Relaxed structures from a DFT study of Cl on C's site next to vanadium (V, which isn't a vacancy) on Si's site in SiC (P63mc); 4H polytype, on the quasi-cubic site of C and the quasi-cubic site of Si

They can include metastable forms, forms that only their symmetry keeps from distorting, and reference structures, such as a clean host or a free molecule. Many lattices were held, and may come from another functional. Learned potentials proposed many of the starting structures, and made any amorphous part.

A supercell with the defect (79 C, 1 Cl, 79 Si and 1 V atoms, charge +1, net moment 3 μB), relaxed in HSE06:
160
Lattice="-6.1558 10.6622 0 7.6948 -2.6655 -10.0772 -12.3116 -5.3311 0" pbc="T T T"
Si 4.614 2.662 -10.076
Cl -3.091 5.34 -8.33
C -6.151 -5.315 -8.185
C -3.098 -5.322 -8.186
C -7.686 -2.668 -8.183
C -4.615 -2.661 -8.185
C -1.542 -2.665 -8.184
C 1.517 -2.641 -8.197
C 4.634 -2.639 -8.193
C -9.213 -0.005 -8.189
C -6.153 -0.016 -8.187
C -3.081 -0.001 -8.182
C 0.002 0.002 -8.188
C 3.078 0.001 -8.193
C -4.635 2.641 -8.199
C -1.546 2.612 -8.217
C -10.773 2.669 -8.187
C -7.704 2.663 -8.193
C 1.559 2.658 -8.204
C -6.197 5.335 -8.199
C 0.054 5.366 -8.212
Si -4.625 -6.219 -7.556
Si -0.015 -3.547 -7.551
Si -7.692 -0.896 -7.556
Si -1.538 -0.883 -7.558
Si 1.524 -0.853 -7.556
Si 4.627 -0.849 -7.558
Si -6.185 1.743 -7.562
Si -9.24 1.768 -7.559
Si -3.077 1.768 -7.555
Si 0.02 1.776 -7.551
Si 3.084 1.777 -7.568
Si -7.746 4.436 -7.561
Si 1.565 4.428 -7.551
Si 0.013 7.113 -7.55
Si -6.148 -3.542 -7.547
Si -3.087 -3.547 -7.549
Si -4.613 -0.896 -7.548
Si -4.885 4.295 -7.478
Si -3.082 7.417 -7.474
Si -1.042 4.158 -7.381
C -7.702 -6.218 -5.668
C -9.241 -3.558 -5.674
C -10.763 -0.885 -5.655
C -7.695 -0.89 -5.663
C -1.539 -0.887 -5.664
C 1.535 -0.888 -5.662
C -12.313 1.775 -5.658
C -9.236 1.776 -5.663
C -6.161 1.778 -5.673
C -3.078 1.785 -5.666
C -0.002 1.768 -5.655
C -10.778 4.441 -5.664
C -7.699 4.441 -5.672
C -4.633 4.436 -5.666
C -6.154 7.106 -5.665
C -3.079 7.121 -5.663
C -6.152 -3.548 -5.642
C -3.087 -3.55 -5.644
C -4.617 -0.894 -5.644
C -1.521 4.435 -5.631
Si -3.074 5.329 -5.057
Si -6.162 -5.332 -5.046
Si -7.708 -2.668 -5.05
Si -4.619 -2.663 -4.993
Si -1.538 -2.662 -5.046
Si -12.286 0.008 -5.006
Si -9.227 0.002 -5.032
Si -6.161 0.003 -5.048
Si -3.075 0.006 -5.048
Si -0.003 -0.002 -5.03
Si 3.073 0.005 -5.038
Si -4.619 2.644 -5.028
Si -1.533 2.646 -5.009
Si -13.832 2.677 -5.025
Si -10.769 2.668 -5.036
Si -7.7 2.664 -5.042
Si 1.537 2.665 -5.039
Si -9.236 5.328 -5.047
Si -6.178 5.341 -5.026
Si -4.634 8.009 -5.024
C -9.239 -5.332 -3.151
C -7.723 -2.673 -3.173
C -6.162 0.023 -3.173
C -3.071 0.025 -3.171
C -7.694 2.667 -3.158
C -4.619 2.668 -3.151
C -12.332 5.313 -3.171
C -9.219 5.317 -3.172
C -3.081 5.33 -3.171
C -7.671 7.991 -3.171
C -10.782 -2.666 -3.15
C -12.307 0.005 -3.133
C -9.234 0.003 -3.142
C -0.001 -0.001 -3.142
C -13.854 2.66 -3.149
C -10.773 2.665 -3.148
C -1.54 2.668 -3.136
C -6.156 5.331 -3.15
C -4.61 7.996 -3.15
C -4.62 -2.664 -3.035
Si -10.775 -4.44 -2.517
Si -7.7 -4.443 -2.53
Si -12.311 -1.774 -2.512
Si -9.25 -1.776 -2.519
Si -6.239 -1.731 -2.544
Si -2.999 -1.729 -2.538
Si -13.852 0.885 -2.519
Si -10.768 0.893 -2.508
Si -7.699 0.899 -2.519
Si -4.617 0.889 -2.527
Si -1.532 0.897 -2.51
Si -12.315 3.544 -2.517
Si -9.228 3.547 -2.521
Si -15.386 3.556 -2.517
Si -6.16 3.553 -2.521
Si -3.08 3.556 -2.52
Si -10.776 6.131 -2.541
Si -7.696 6.222 -2.523
Si -4.614 6.22 -2.521
Si -6.143 8.886 -2.514
C -6.338 -1.676 -0.698
C -10.779 6.025 -0.696
C -9.059 8.989 -0.693
C -10.774 -4.439 -0.621
C -12.318 -1.765 -0.621
C -9.274 -1.777 -0.622
C -13.858 0.877 -0.625
C -10.775 0.892 -0.616
C -7.709 0.913 -0.623
C -4.616 0.89 -0.629
C -1.521 0.923 -0.616
C -12.329 3.523 -0.622
C -9.222 3.533 -0.629
C -15.378 3.552 -0.624
C -6.156 3.555 -0.63
C -3.082 3.558 -0.626
C -13.854 6.219 -0.631
C -7.694 6.223 -0.626
C -4.61 6.219 -0.629
V -10.781 8.001 -0.6
C -6.114 8.886 -0.625
Si -10.796 -2.663 -0.002
Si -7.738 -2.659 -0.026
Si -13.849 -2.646 -0.002
Si -12.313 0.004 -0.001
Si -9.24 0.001 -0.003
Si -6.179 0.026 -0.023
Si -3.053 0.027 -0.02
Si 0.003 0 -0.003
Si -13.856 2.647 -0.003
Si -16.909 2.662 0
Si -10.772 2.665 -0.001
Si -7.694 2.671 -0.002
Si -4.621 2.67 -0.009
Si -15.395 5.328 -0.009
Si -12.328 5.296 -0.025
Si -9.229 5.302 -0.019
Si -6.149 5.329 -0.01
Si -7.658 8.011 -0.018

A supercell with the defect (79 C, 1 Cl, 79 Si and 1 V atoms, charge +1, net moment 1 μB), relaxed in HSE06:
160
Lattice="-6.1558 10.6622 0 7.6948 -2.6655 -10.0772 -12.3116 -5.3311 0" pbc="T T T"
Si -1.536 -2.647 -10.074
Si -3.079 -0.009 -10.076
Cl -10.77 2.655 -8.327
C -6.209 -5.309 -8.218
C -3.022 -5.302 -8.213
C -7.695 -2.663 -8.188
C 1.522 -2.659 -8.186
C 4.586 -2.667 -8.198
C -4.619 -2.644 -8.206
C -1.535 -2.643 -8.182
C -9.222 -0.027 -8.196
C -6.154 0.004 -8.191
C -3.072 0.001 -8.183
C 0.001 0.007 -8.185
C 3.071 -0.003 -8.184
C -1.538 2.648 -8.186
C -7.661 2.67 -8.192
C -4.601 2.667 -8.19
C 1.541 2.665 -8.183
C -6.153 5.332 -8.187
C -3.082 5.328 -8.192
C -0.014 5.297 -8.197
Si -0.013 -3.551 -7.557
Si -6.147 -3.536 -7.551
Si -3.084 -3.524 -7.554
Si -7.671 -0.918 -7.555
Si -4.613 -0.885 -7.567
Si 4.607 -0.882 -7.555
Si -6.114 1.772 -7.554
Si -3.075 1.768 -7.555
Si 3.082 1.777 -7.558
Si -4.621 4.441 -7.558
Si -1.566 4.405 -7.561
Si -7.684 4.453 -7.55
Si -3.123 7.101 -7.561
Si -1.531 -0.877 -7.547
Si 1.528 -0.882 -7.55
Si -8.967 1.624 -7.474
Si 0.004 1.769 -7.548
Si 1.54 4.428 -7.55
Si -0.263 6.954 -7.477
Si -4.618 -5.639 -7.379
C -7.689 -6.221 -5.666
C -9.234 -3.553 -5.664
C -6.166 -3.549 -5.655
C -3.078 -3.548 -5.661
C -10.773 -0.883 -5.665
C -7.696 -0.889 -5.661
C -4.624 -0.891 -5.673
C -12.325 1.769 -5.665
C -9.222 1.773 -5.662
C -6.153 1.777 -5.661
C -3.081 1.776 -5.663
C -7.697 4.445 -5.657
C -4.619 4.442 -5.663
C -1.543 4.442 -5.671
C -6.159 7.108 -5.663
C -3.079 7.106 -5.672
C -1.534 -0.88 -5.641
C 1.532 -0.885 -5.644
C 0 1.772 -5.643
C -10.772 4.463 -5.631
Si -10.772 2.672 -5.057
Si -6.171 -5.314 -5.009
Si -7.699 -2.664 -5.029
Si -4.62 -2.664 -5.039
Si -1.542 -2.665 -5.043
Si -9.231 -0.017 -5.023
Si -6.154 -0.002 -5.037
Si -3.09 -0.003 -5.049
Si 0 0.002 -4.993
Si 3.083 0.002 -5.048
Si -7.673 2.68 -5.022
Si -4.612 2.667 -5.034
Si -1.544 2.668 -5.046
Si 1.542 2.668 -5.045
Si -9.216 5.35 -5.009
Si -6.152 5.336 -5.036
Si -3.082 5.33 -5.041
Si -0.003 5.31 -5.025
Si -4.617 7.993 -5.048
Si -1.558 8.008 -5.028
C -9.208 -5.338 -3.171
C -10.765 -2.642 -3.17
C -9.233 0.008 -3.15
C -6.164 -0.001 -3.15
C -3.105 -0.009 -3.172
C -13.848 2.664 -3.15
C -10.773 2.661 -3.171
C -1.545 2.685 -3.172
C -3.076 5.331 -3.158
C -7.711 7.979 -3.167
C -4.599 7.981 -3.173
C -7.697 -2.664 -3.142
C -4.621 -2.668 -3.149
C -12.313 0 -3.149
C -7.694 2.667 -3.146
C -4.619 2.665 -3.147
C -12.309 5.331 -3.135
C -9.232 5.327 -3.136
C -6.154 5.33 -3.147
C 0.001 -0.001 -3.035
Si -10.692 -4.398 -2.538
Si -7.684 -4.439 -2.511
Si -12.312 -1.78 -2.523
Si -9.226 -1.764 -2.513
Si -6.157 -1.776 -2.516
Si -3.081 -1.78 -2.529
Si -13.854 0.886 -2.521
Si -10.773 0.889 -2.521
Si -7.694 0.892 -2.516
Si -4.631 0.887 -2.519
Si -1.618 0.929 -2.542
Si -9.235 3.55 -2.519
Si -15.388 3.555 -2.527
Si -12.308 3.553 -2.519
Si -6.153 3.556 -2.513
Si -3.083 3.562 -2.521
Si -10.768 6.221 -2.513
Si -7.695 6.21 -2.512
Si -4.61 6.211 -2.52
Si -6.155 8.793 -2.54
C -10.593 -4.344 -0.692
C -1.711 0.979 -0.696
C -6.156 8.679 -0.695
C -12.31 -1.779 -0.626
C -6.155 -1.775 -0.621
C -9.214 -1.741 -0.623
V 0 -0.007 -0.595
C -13.851 0.889 -0.629
C -10.774 0.89 -0.629
C -7.7 0.899 -0.624
C -4.654 0.886 -0.622
C -9.24 3.54 -0.625
C -15.385 3.554 -0.629
C -12.304 3.551 -0.624
C -6.158 3.554 -0.619
C -3.093 3.575 -0.629
C -13.811 6.22 -0.618
C -10.759 6.217 -0.62
C -7.709 6.186 -0.619
C -4.602 6.196 -0.624
C -9.234 8.882 -0.629
Si -7.693 -2.662 -0.002
Si -10.742 -2.642 -0.019
Si -15.385 -0.002 -0.002
Si -12.314 0.005 -0.011
Si -6.177 0.002 -0.003
Si -3.117 0.004 -0.025
Si -13.845 2.662 -0.008
Si -7.695 2.668 0
Si -4.621 2.664 -0.002
Si -1.564 2.683 -0.019
Si -15.352 5.339 -0.02
Si -12.291 5.328 -0.004
Si -9.238 5.309 -0.003
Si -6.154 5.326 -0.002
Si -10.776 7.993 -0.008
Si -7.708 7.957 -0.024
Si -4.604 7.965 -0.022
